compound, method, ΔEST of the inserting species [kJ mol⁻¹]
Ga(CH3) insertion step at the H3Si–SiH3 bond, "CCSD(T) (Psi4, basis: cc-pV(T+d)Z)", 216.87